Simulation summary

With GGA-PBEsol, we obtain for the (110) surface plane of cubic ordered Sn0.5Ge0.5 (F-43m) (d_slab = 8.6 Å, hydrogen termination) an IP of 4.47 eV.
Calculations on a substitutional germanium impurity at the silicon site (Ge(Si)) in sinoite (disilicon dinitride oxide) (1/12 substitution) with MACE-MPA-0 (machine-learned potential) yield a substitution energy E_sub of 2.85 eV.
With MACE-MPA-0 (machine-learned potential), we obtain for the (001) surface of TaW2 (Fmmm) (20.2 Å film) a surface energy γ of 3.38 J/m2.
With GGA-PBE, we obtain for AgCuF4 (P21/c) a formation energy per atom of -1.29 eV atom⁻¹.